At the DFT-PBEsol level, neutral antisite Hf on the Al sublattice (Hf_Al) in HfCoAl intermetallic [No. 157] (27 atoms per supercell) shows a DOS within ~0.4 eV of EF of 0.666 states/eV per atom.